Computed values

formula  case  functional  remark  total energy minus that of the polar form [meV per 8-atom cell]
single-layer NbOCl2 with the NbOI2-type structure  at -2% strain along the halogen-bridged axis with the other axis held, in a form with no polar shift, on the polar form's lattice  DFT-LDA  not checked against measurements  4.04